With DFT (PBEsol), we obtain for a neutral Y antisite on the Zn site in Y4AgZn (P4/mmm) (24-atom cell) a DOS near EF (about ±0.4 eV) of 1.239 states/eV per atom.
With HSE06 hybrid DFT, we obtain for N substituting for O in Hf3ZrO (Pm-3m) (1 in 8) a DOS near EF (about ±0.4 eV) of 0.559 states/eV per atom.